According to HSE06 level and multiphonon plus radiative capture, with detailed balance, AlN with the Li–O pair defect has a DLTS peak temperature Tm of 582 K.
According to VASP (rev-vdW-DF2), zeolitic SiO2 (framework type code MFS) under 2 bar at 350 K (CF4 diluted to 10% in N2, regeneration pressure 0.02 bar) has an uptake difference q_ads − q_des of 0.176 mmol/g.
According to VASP (PBEsol with hybrid band edges), B-doped Si (10^20.4 cm⁻³) grown at 1200 °C has a log10 of the hole concentration in cm⁻³ of 20.40, an acceptor ionization energy of 0.0274 eV and a supersaturation (μ − μ_sat) of 0.274 eV.
At the VASP (PBE, initial state) level, the oxygen-bridged dimer H3C–Si–O–Si(NH)–Br at an applied strain of −1% shows a ΔBE(N 1s) of -0.11 eV and a Si 2p core-level shift of the right atom of 1.04 eV.
At the DFT-r2SCAN level, trigonal Te2 Tl1 Zr1 (P3m1) shows a density ρ of 6.85 g/cc, an E_hull (compound itself excluded from the hull) of 77 meV atom⁻¹, an E_coh of 3.83 eV atom⁻¹ and an electronic DOS g(EF) of 0.68 per eV per atom.
At the DFT code (PBE-D4) level, Zn ZIF with Cl at position 2 and N at 4 and 5 shows a n of 1.300, an ε(0) of 2.10 and a density ρ of 1.08 g/cc.
According to DFT-r2SCAN, hexagonal Ba3 Ca1 S3 Te2 (P6_3/mcm) has a density ρ of 4.71 g/cc, an E_hull (compound itself excluded from the hull) of 83 meV atom⁻¹, an E_coh of 4.42 eV atom⁻¹ and an electronic DOS g(EF) of 0.19 per eV per atom.
According to r2SCAN+rVV10, cubic F6 Rb2 S1 (Fm-3m) has a V/N of 16.5 Å³ per atom.
According to HSE with spin-orbit coupling, exact exchange interpolated by composition, InAs at +1.25% strain has a min(EX, EL) − EΓ of 1.21 eV.
According to DFT-HSE06, tetragonal Ba1 Cu4 O4 Sr1 (I-4m2) has a calculated direct gap Eg^dir of 2.94 eV.
According to DFT-PBE, WPt (P4/mmm) has a calculated energy band gap of 0.00 eV.
At the DFT-PBE level, monoclinic Nb3 Sb4 Ti1 W1 (Cm) shows a calculated energy band gap of 0.00 eV.